First-principles data

According to optB88-vdW//rev-vdW-DF2, the reaction Ta(NH2)Br3* → Ta(NH2)Br2* + Br* on N-terminated ε-TaN(10-11) (remark: this method puts whole depositions too far uphill) has a surface reaction energy ΔE, each adsorbate in its own cell of -0.62 eV.